* Ti2NbAl3(11-20) surface (No. 164), film thickness 9.0 Å: DFT (PBEsol) work function 4.41 eV
* Y3Cu2Al (No. 123): MN15-L density of states within about 0.4 eV of the Fermi energy 0.775 states/eV per atom
* HfSe(100) surface (No. 109), film thickness 5.3 Å: r²SCAN+rVV10 work function 4.23 eV
* FrMnBr3(10-10) surface (No. 194), film thickness 19.8 Å: DFT (PBEsol) (remark: not the ground state) maximum atom-resolved spin moment 4.460 Bohr magnetons
* LaIrPdGa2(100) surface (No. 129), film thickness 6.4 Å: DFT (r2SCAN) specific surface energy 1.21 J m⁻²
* In7As4Sb3 (R3), P substituting for As (site 2 of 2), 1 in 8: DFT (r2SCAN) unit-cell parameter a 11.75 Å, c 10.88 Å, mean dopant–neighbour distance over the 4 closest atoms 2.590 Å, per-atom volume change ΔV/V0 -0.848 %
* BiAlO3, (001)-oriented film, roughly 10 angstroms thick, using the ordered phase's crystallographic axes: DFT (r2SCAN) electron affinity (EA) 3.82 eV
* LaY2Sc2 (No. 127): PET-OMat-S (machine-learned potential) lowest zone-center optical phonon frequency (negative if imaginary) 37.84 cm^-1
* RhPd3 (Pm-3m), neutral C interstitial, 32-atom cell: DFT (r2SCAN) maximum atomic displacement in the host lattice 0.098 Å
* ordered Mg0.5Cd0.5Te(11-20) surface (No. 160), film thickness 6.9 Å: r²SCAN+rVV10+SOC (remark: doubtful: it includes the strain energy of another functional's geometry) specific surface energy 0.43 J m⁻²
* YScN2 (R-3m), (10-10) surface, 4.8 Å film: DFT (PBEsol) work function 3.47 eV
* KMg2Cd2As3(11-20) surface (No. 166), film thickness 6.6 Å: DFT (r2SCAN) ionization potential (IP) 4.65 eV
* Y2CoNi3As4 (C222), Sn substituting for As (site 3 of 3), 1 in 12: DFT (PBEsol) (remark: doubtful: it relaxed to a cell whose proportions differ from the given one's by over 8%) density of states within about 0.4 eV of the Fermi energy 0.549 states/eV per atom, spin polarization near the Fermi level -11.47 %, net spin magnetisation per cell 1.547 Bohr magnetons, maximum atom-resolved spin moment 0.560 Bohr magnetons
* ordered Ta0.4375Nb0.5625 (No. 221), neutral Ta vacancy defect (Vac_Ta) (site 3 of 3), supercell of 32 atoms: r²SCAN+SOC density of states within about 0.4 eV of the Fermi energy 1.170 states/eV per atom
* Hf2VSnS8 (No. 10), freestanding sheet, layer count 2: DFT (r2SCAN) ionization potential (IP) 6.52 eV
* Fe2NiZnN (No. 123), neutral antisite Ni on the Zn sublattice (Ni_Zn), vs. pure elements, 30 atoms/cell: hybrid DFT (HSE06) (remark: doubtful: it includes the strain energy of another functional's geometry) energy of formation 0.10 eV
* Y6As5S (No. 12), neutral S self-interstitial (S_i), supercell of 36 atoms: rMS-RPBEl density of states within about 0.4 eV of the Fermi energy 0.137 states/eV per atom
* CoRuAg3Cu3 (No. 10): hybrid DFT (HSE06) net spin moment 0.43 Bohr magnetons per atom
* NiAsS (P213), neutral S-on-Ni antisite, 24-atom cell: r²SCAN+rVV10 density of states within about 0.4 eV of the Fermi energy 0.467 states/eV per atom
* Mg2NiBr6 (No. 12): HSE03 calculated VBM–CBM gap 3.32 eV
* CaCu3Sn4O12 (No. 204), neutral Cu vacancy defect (Vac_Cu), supercell of 40 atoms: DFT-LDA (remark: doubtful: the run may have ended in a false, metastable or unconverged electronic or spin state) net spin magnetisation per cell 0.000 Bohr magnetons, maximum atom-resolved spin moment 0.000 Bohr magnetons
* Ca3LaPt8 (Cm), Y substituting for Ca (next to 4 Ca and 12 Pt), 1 in 9: DFT (r2SCAN) unit-cell parameter a 9.420 Å, b lattice parameter 5.441 Å, c 9.431 Å, mean dopant–neighbour distance over the 16 closest atoms 3.205 Å, per-atom volume change ΔV/V0 -0.060 %
* CsVCl6 (F-43m), (110) surface, 10.6 Å film: GW (G₀W₀@r²SCAN) calculated VBM–CBM gap 3.97 eV
* CsKO(001) surface (No. 12), film thickness 6.8 Å: DFT (PBEsol) calculated min. direct gap 0.989 eV